Calculated properties

UO₂Cl₂ in No. 62 / r2SCAN / magnetization M: 0.00 μB/atom
NaCo(CO₃)₂ in No. 167 / r2SCAN / magnetization M: 0.00 μB/atom
Zn2Se4O9 in P-1 / r2SCAN+rVV10 / magnetization M: 0.00 μB/atom
Li₂NiGe₃ in No. 194 / r2SCAN / magnetization M: 0.00 μB/atom
ThPd2B2C in I4/mmm / r2SCAN / magnetization M: 0.00 μB/atom
BeThO₃ in No. 221 / HSE06 / magnetization M: 0.00 μB/atom
SrPb(CO₃)₂ in No. 8 / r2SCAN / magnetization M: 0.00 μB/atom
La₂O₂(SO₄) in No. 15 / r2SCAN+rVV10 / magnetization M: 0.00 μB/atom
Zr₆OsBi₂ in No. 139 / r2SCAN / magnetization M: 0.00 μB/atom
NaLuHg₂O₄ in No. 12 / PBEsol / magnetization M: 0.00 μB/atom
NbTe in No. 225 / LDA / magnetization M: 0.00 μB/atom
NaHf2PS2 in P-3m1 / r2SCAN / magnetization M: 0.00 μB/atom
Pt₅SiSb in No. 123 / r2SCAN / magnetization M: 0.00 μB/atom
NaIBr₂ in No. 166 / r2SCAN+rVV10 / magnetization M: 0.00 μB/atom
Na₅CaSnSb in No. 25 / r2SCAN+rVV10 / magnetization M: 0.00 μB/atom
RbIn₄BrCl₄ in No. 75 / r2SCAN+rVV10 / magnetization M: 0.00 μB/atom
K3Na2F5 in I4/mmm / r2SCAN / magnetization M: 0.00 μB/atom
HgZn₃O₄ in No. 5 / r2SCAN+rVV10 / magnetization M: 0.00 μB/atom
RbReSiN₄ in No. 173 / r2SCAN / magnetization M: 0.00 μB/atom
TlSO₃Cl in No. 164 / r2SCAN / magnetization M: 0.00 μB/atom
ThGeSe in No. 139 / r2SCAN+rVV10 / magnetization M: 0.00 μB/atom
thortveitite (Sc2Si2O7) in C2/m / r2SCAN+rVV10 / magnetization M: 0.00 μB/atom
NaAu₃Se₂ in No. 164 / r2SCAN / magnetization M: 0.00 μB/atom
LiPdTe in No. 216 / r2SCAN / magnetization M: 0.00 μB/atom